First-principles data

We ran PBE0-D3(BJ)//ωB97X-D3(BJ) on the gas-phase dissociation W(NtBu)(NMe2)2 → W(NMe2)2 + NtBu (remark: not checked against measurements; a ground state's spin is unsure) and found that its D_0 is 5.72 eV.